Computed values

Formula & System & Functional & Remark & Relative energy ΔE referenced to 0.625 perovskite BaTiO3 and 0.375 perovskite BaZrO3 [meV per formula unit] \\
\hline
8-formula-unit BaTiO3 perovskite supercell with 3 Zr substituted for Ti & one SQS supercell, lattice and ions fully relaxed & DFT-LDA & not checked against measurements & 46.9 \\